DFT results

| compound | space group | system | theory | remark | activation volume of migration along the c axis [Å³] | effective attempt frequency from the Vineyard formula, c direction [THz] | magnitude of the imaginary frequency at the saddle point along c [THz] |
|---|---|---|---|---|---|---|---|
| tetragonal tungsten disilicide (WSi₂) | I4/mmm | substitutional Si on the W sublattice paired with a single W vacancy | r2SCAN | not checked against measurements; a lower path may exist | 15.4 | 17 | 1.8 |